Calculated properties

copper dialuminide (space group No. 140), unsupported (110) film with a thickness of 3.11 nm, made, 29 atomic layers, Al termination on both faces, as-cut d12 = 1.35 Å to the subsurface Al layer, ordered F overlayer on the top face, coverage 4.9 atoms nm⁻², T = 300 K, I ∥ [001] | PBEsol on rescaled r2SCAN geometries (remark: not checked against measurements) | ballistic conductance per unit width G/W: 27.8 G₀/nm | ballistic conductance per unit area: 0.691 ×10¹⁵ S/m² | ratio of ballistic conductance per cross-sectional area to that of the bulk: 0.605 | conductivity relative to bulk at the same constant relaxation time: 0.455 | ballistic conductance relative to the clean film along the same crystal direction: 0.764
Al3Pt2 (space group No. 164), unsupported (01-12) film with a thickness of 0.42 nm, made, number of atomic layers: 6, T: 300 K, transport axis: [2-1-10] | PBEsol on rescaled r2SCAN geometries (remark: not checked against measurements) | ballistic conductance per unit width for a Fermi level shift of -0.2 eV: 4.92 G₀/nm | ballistic conductance per unit width for a Fermi level shift of -0.1 eV: 4.92 G₀/nm | ballistic conductance per unit width for a Fermi level shift of +0.1 eV: 3.72 G₀/nm | ballistic conductance per unit width for a Fermi level shift of +0.2 eV: 3.30 G₀/nm
cobalt disilicide (space group No. 225), unsupported (110) film with a thickness of 1.13 nm, made, 6-atomic-layer slab, ordered H adsorption on the top side at a coverage of 5 × 10¹⁴ atoms/cm², conduction along [001] at 300 K | PBEsol on rescaled r2SCAN geometries (remark: not checked against measurements) | ballistic conductance per unit width for a Fermi level shift of -0.2 eV: 5.47 G₀/nm | ballistic conductance per unit width for a Fermi level shift of -0.1 eV: 5.27 G₀/nm | ballistic conductance per unit width for a Fermi level shift of +0.1 eV: 6.40 G₀/nm | ballistic conductance per unit width for a Fermi level shift of +0.2 eV: 6.51 G₀/nm
ditungsten nitride (space group No. 141), unsupported (101) film with a thickness of 0.75 nm, made, 12 atomic planes, top and bottom surfaces W-terminated, each truncated 0.94 Å outside the adjacent N/W plane, at 300 K with current in the [010] direction | PBEsol on rescaled r2SCAN geometries (remark: not checked against measurements; functionals differ widely on its moments) | ballistic conductance per unit width G/W: 5.73 G₀/nm | ballistic conductance per unit area: 0.591 ×10¹⁵ S/m² | ratio of ballistic conductance per cross-sectional area to that of the bulk: 0.645 | conductivity relative to bulk at the same constant relaxation time: 0.447
PtAl (space group P213), free-standing 1.22 nm thick (100) film, 10 atomic layers, both faces Al/Pt-terminated and cut 0.92 Å above the next Al/Pt layer, with 4.2 Cl atoms/nm² adsorbed in an ordered layer on the top face, 300 K, current along the less conductive in-plane <100> axis | r²SCAN (remark: not checked against measurements) | ballistic conductance per unit width G/W: 4.06 G₀/nm | ballistic conductance per unit area: 0.258 ×10¹⁵ S/m² | ratio of ballistic conductance per cross-sectional area to that of the bulk: 1.27 | conductivity relative to bulk at the same constant relaxation time: 1.10 | ballistic conductance relative to the clean film along the same crystal direction: 0.827
titanium monosilicide (space group No. 62), unsupported (100) film with a thickness of 2.93 nm, made, 36 atomic planes, Ti termination top and bottom, bulk-truncated d12(Ti–Si) = 0.86 Å, 300 K, I ∥ [001] | r²SCAN (remark: not checked against measurements) | ballistic conductance per unit width G/W: 7.26 G₀/nm | ballistic conductance per unit area: 0.192 ×10¹⁵ S/m² | ratio of ballistic conductance per cross-sectional area to that of the bulk: 0.828 | conductivity relative to bulk at the same constant relaxation time: 0.520
scandium trialuminide (space group No. 221), unsupported (111) film with a thickness of 3.07 nm, made, 13-atomic-layer slab, ordered F adsorption on the top side at a coverage of 3.5 × 10¹⁴ atoms/cm², conduction along [10-1] at 300 K | r²SCAN (remark: not checked against measurements) | ballistic conductance per unit width for a Fermi level shift of -0.2 eV: 14.9 G₀/nm | ballistic conductance per unit width for a Fermi level shift of -0.1 eV: 14.0 G₀/nm | ballistic conductance per unit width for a Fermi level shift of +0.1 eV: 14.8 G₀/nm | ballistic conductance per unit width for a Fermi level shift of +0.2 eV: 14.1 G₀/nm
OsSi (space group Pm-3m), free-standing 1.91 nm thick (100) film, 13 atomic layers, both faces Si-terminated, 300 K, current along [011] | RPBE on rescaled r2SCAN geometries (remark: not checked against measurements; functionals differ widely on its moments) | ballistic conductance per unit width for a Fermi level shift of -0.2 eV: 15.7 G₀/nm | ballistic conductance per unit width for a Fermi level shift of -0.1 eV: 15.5 G₀/nm | ballistic conductance per unit width for a Fermi level shift of +0.1 eV: 12.5 G₀/nm | ballistic conductance per unit width for a Fermi level shift of +0.2 eV: 11.0 G₀/nm